DFT results

formula, space group, case, theory, remark, result
niobium nitride (NbN), "Fm-3m, no. 225", "compressive loading in the [100] direction, uniaxial stress state", r2SCAN, "in r2SCAN the structure is unstable, or nearly so, even before it's strained", lateral strain in the [010] direction at 27% axial compression 22.2 %; lateral strain in the [010] direction at 28% axial compression 23.8 %
zinc sulfide (ZnS), "F-43m, no. 216", "tensile axis ∥ [111], all other σ_ij = 0", r2SCAN, -, transverse strain perpendicular to the loading direction and to [1-10] at 13.8% tensile strain -2.0 %; transverse strain perpendicular to the loading direction and to [1-10] at 15% tensile strain -1.9 %; transverse strain perpendicular to the loading direction and to [1-10] at 17.5% tensile strain -1.5 %
indium phosphide (InP), "F-43m, no. 216", "ordered substitutional alloy with Ga occupying 1/8 of the In sites, electrically neutral F-43m cell of In₇GaP₈, tensile test along [111], fully relaxed apart from the imposed strain", r2SCAN, -, lateral strain ε_lat parallel to [1-10] at 13.8% axial extension -1.9 %; lateral strain ε_lat parallel to [1-10] at 15% axial extension -1.9 %; lateral strain ε_lat parallel to [1-10] at 17.5% axial extension -2.0 %
scandium trialuminide (Al₃Sc), "Pm-3m, no. 221", "L1₂ structure, uniaxial-stress compression along [100]", r2SCAN, -, transverse strain ε_⊥ orthogonal to [010] and the load under an applied compressive strain of 11% 3.4 %; transverse strain ε_⊥ orthogonal to [010] and the load under an applied compressive strain of 11.4% 3.6 %; transverse strain ε_⊥ orthogonal to [010] and the load under an applied compressive strain of 12% 4.1 %; transverse strain ε_⊥ orthogonal to [010] and the load under an applied compressive strain of 14% 6.6 %
zinc oxide (ZnO), "P6₃mc, no. 186", "wurtzite-type, uniaxial tensile stress ∥ [0001] added to a fixed isotropic tension of 2 GPa, cell otherwise relaxed, stress and strain taken from the prestressed state", r2SCAN, -, transverse strain perpendicular to the loading direction and to [2-1-10] at 1% tensile strain -0.3 %; transverse strain perpendicular to the loading direction and to [2-1-10] at 2.5% tensile strain -0.8 %; transverse strain perpendicular to the loading direction and to [2-1-10] at 5% tensile strain -1.5 %; transverse strain perpendicular to the loading direction and to [2-1-10] at 7.5% tensile strain -2.2 %; transverse strain perpendicular to the loading direction and to [2-1-10] at 10% tensile strain -2.7 %; transverse strain perpendicular to the loading direction and to [2-1-10] at 12.5% tensile strain -3.1 %
boron arsenide (BAs), "F-43m, no. 216", "compressive loading in the [110] direction, uniaxial stress state", r2SCAN, -, lateral strain in the [001] direction at 0.8% axial compression 0.2 %; lateral strain in the [001] direction at 2% axial compression 0.4 %; lateral strain in the [001] direction at 4% axial compression 0.9 %; lateral strain in the [001] direction at 6% axial compression 1.3 %; lateral strain in the [001] direction at 8% axial compression 1.8 %; lateral strain in the [001] direction at 10% axial compression 2.1 %
Al₃Ru₂, "I4/mmm, no. 139", "Os₂Al₃ structure, under uniaxial tensile stress along [110]", r2SCAN, past the first instability in r2SCAN, transverse strain perpendicular to the loading direction and to [001] at 25% tensile strain -3.4 %; transverse strain perpendicular to the loading direction and to [001] at 27.5% tensile strain -3.6 %; transverse strain perpendicular to the loading direction and to [001] at 30% tensile strain -3.8 %
TiN, Fm-3m, "ordered alloy with Al on 1 of 8 Ti sites, neutral Ti7AlN8 cell of symmetry Fm-3m, in tension along [100], other stresses relaxed", r2SCAN, -, lateral strain ε_lat parallel to [010] at 1% axial extension -0.2 %; lateral strain ε_lat parallel to [010] at 2.5% axial extension -0.4 %; lateral strain ε_lat parallel to [010] at 5% axial extension -0.9 %; lateral strain ε_lat parallel to [010] at 7.5% axial extension -1.2 %; lateral strain ε_lat parallel to [010] at 10% axial extension -1.5 %; lateral strain ε_lat parallel to [010] at 12.5% axial extension -1.8 %
zirconium nitride (ZrN), "Fm-3m, no. 225", "uniaxial tension along [111] superimposed on a constant hydrostatic pressure of 8 GPa, other stress components relaxed, stress and strain relative to the hydrostatic state", r2SCAN, past the first instability in r2SCAN, lateral strain ε_lat parallel to [1-10] at 22.5% axial extension -4.4 %; lateral strain ε_lat parallel to [1-10] at 25% axial extension -4.6 %; lateral strain ε_lat parallel to [1-10] at 27.5% axial extension -4.7 %; lateral strain ε_lat parallel to [1-10] at 30% axial extension -4.9 %; lateral strain ε_lat parallel to [1-10] at 32.5% axial extension -5.0 %; lateral strain ε_lat parallel to [1-10] at 35% axial extension -5.0 %
germanium (Ge), "Fd-3m, no. 227", "ordered substitutional alloy with Sb occupying 1/16 of the Ge sites, electrically neutral R3m cell of Ge₁₅Sb, tensile test along [111], fully relaxed apart from the imposed strain", r2SCAN, -, lateral strain ε_lat parallel to [1-10] at 1% axial extension -0.3 %; lateral strain ε_lat parallel to [1-10] at 2.5% axial extension -0.6 %; lateral strain ε_lat parallel to [1-10] at 5% axial extension -1.0 %; lateral strain ε_lat parallel to [1-10] at 7.5% axial extension -1.3 %; lateral strain ε_lat parallel to [1-10] at 10% axial extension -1.6 %; lateral strain ε_lat parallel to [1-10] at 12.5% axial extension -1.8 %